Calculated properties

We ran r2SCAN+rVV10 on monoclinic lithium tetrasilicate (P2) and found that its lowest Γ-point optical vibrational wavenumber is 73 cm^-1 and its highest Γ-point phonon frequency including LO–TO splitting is 1211 cm^-1. We ran r2SCAN+rVV10 on Ba3La9AsSe15 (R3) and found that its lowest Γ-point optical vibrational wavenumber is 60 cm^-1 and its highest Γ-point phonon frequency including LO–TO splitting is 201 cm^-1. When Mo2Se3S (P3m1) is calculated with r2SCAN+rVV10, the lowest Γ-point optical vibrational wavenumber is 26 cm^-1 and the highest Γ-point phonon frequency including LO–TO splitting is 438 cm^-1. We ran r2SCAN+rVV10 on orthorhombic P3Rb2 (Fmmm) and found that its lowest Γ-point optical vibrational wavenumber is 39 cm^-1 and its highest Γ-point phonon frequency including LO–TO splitting is 521 cm^-1. We ran r2SCAN+rVV10 on NaCuTe (P4/nmm) and found that its lowest Γ-point optical vibrational wavenumber is -26 cm^-1 and its highest Γ-point phonon frequency including LO–TO splitting is 188 cm^-1. We ran r2SCAN+rVV10 on trigonal Ni2S3Tl (P-3m1) and found that its lowest Γ-point optical vibrational wavenumber is 50 cm^-1 and its highest Γ-point phonon frequency including LO–TO splitting is 378 cm^-1. When Mg(ClO2)2 (P-1) is calculated with r2SCAN+rVV10, the lowest Γ-point optical vibrational wavenumber is 91 cm^-1 and the highest Γ-point phonon frequency including LO–TO splitting is 947 cm^-1. We ran r2SCAN+rVV10 on monoclinic AuCl4In (C2/c) and found that its lowest Γ-point optical vibrational wavenumber is 13 cm^-1 and its highest Γ-point phonon frequency including LO–TO splitting is 328 cm^-1. When trigonal GeTe2Zn (P3m1) is calculated with r2SCAN+rVV10, the lowest Γ-point optical vibrational wavenumber is 46 cm^-1, the highest Γ-point phonon frequency including LO–TO splitting is 199 cm^-1 and the average frequency of the IR-active modes is 68 cm^-1. When zinc-blende lithium fluoride (F-43m) is calculated with r2SCAN+rVV10, the lowest Γ-point optical vibrational wavenumber is 463 cm^-1, the highest Γ-point phonon frequency including LO–TO splitting is 688 cm^-1 and the average frequency of the IR-active modes is 463 cm^-1. We ran r2SCAN+rVV10 on monoclinic Bi2CsS4Tl (P2/m) and found that its lowest Γ-point optical vibrational wavenumber is -38 cm^-1 and its highest Γ-point phonon frequency including LO–TO splitting is 266 cm^-1. When monoclinic silica (Cc) is calculated with r2SCAN+rVV10, the lowest Γ-point optical vibrational wavenumber is 50 cm^-1 and the highest Γ-point phonon frequency including LO–TO splitting is 1283 cm^-1. We ran r2SCAN+rVV10 on hexagonal barium bromide (P-62m) and found that its lowest Γ-point optical vibrational wavenumber is 43 cm^-1, its highest Γ-point phonon frequency including LO–TO splitting is 164 cm^-1 and its average frequency of the IR-active modes is 65 cm^-1. We ran r2SCAN+D4 on monoclinic bismuth arsenate (P2_1/m) and found that its lowest Γ-point optical vibrational wavenumber is 45 cm^-1, its highest Γ-point phonon frequency including LO–TO splitting is 923 cm^-1 and its smallest principal static dielectric constant is 8.48. When rhombohedral Ba7Ga2O24P6 (R3) is calculated with r2SCAN, the lowest Γ-point optical vibrational wavenumber is 44 cm^-1 and the maximum zone-center phonon frequency without the nonanalytic correction is 1118 cm^-1. We ran r2SCAN+rVV10 on cubic ordered TlI0.25Br0.75 (Im-3m) and found that its lowest Γ-point optical vibrational wavenumber is -6 cm^-1 and its highest Γ-point phonon frequency including LO–TO splitting is 107 cm^-1. We ran r2SCAN+rVV10 on BiRhSe (P213) and found that its lowest Γ-point optical vibrational wavenumber is 80 cm^-1 and its highest phonon frequency is 233 cm^-1. When CsGaS2-mC16 (C2/c) is calculated with r2SCAN+rVV10, the lowest Γ-point optical vibrational wavenumber is 38 cm^-1 and the highest Γ-point phonon frequency including LO–TO splitting is 393 cm^-1. We ran r2SCAN+rVV10 on tetragonal AlBNa2S4 (I-4) and found that its lowest Γ-point optical vibrational wavenumber is 81 cm^-1, its highest Γ-point phonon frequency including LO–TO splitting is 665 cm^-1 and its average frequency of the IR-active modes is 112 cm^-1. When KB2F7 (P1) is calculated with r2SCAN+rVV10, the lowest Γ-point optical vibrational wavenumber is 37 cm^-1 and the highest Γ-point phonon frequency including LO–TO splitting is 1340 cm^-1. When tetragonal Br2Cl4K2Se (I4/m) is calculated with r2SCAN+rVV10, the lowest Γ-point optical vibrational wavenumber is 35 cm^-1 and the highest Γ-point phonon frequency including LO–TO splitting is 313 cm^-1. We ran r2SCAN+rVV10 on monoclinic rubidium tribromide (P2/m) and found that its lowest Γ-point optical vibrational wavenumber is -61 cm^-1 and its highest Γ-point phonon frequency including LO–TO splitting is 212 cm^-1. When tetragonal Li2P2Ti (I-42d) is calculated with r2SCAN+rVV10, the lowest Γ-point optical vibrational wavenumber is -117 cm^-1 and the highest Γ-point phonon frequency including LO–TO splitting is 455 cm^-1. We ran r2SCAN+rVV10 on orthorhombic hafnium carbodiimide (Pnnm) and found that its lowest Γ-point optical vibrational wavenumber is 35 cm^-1 and its highest Γ-point phonon frequency including LO–TO splitting is 2317 cm^-1.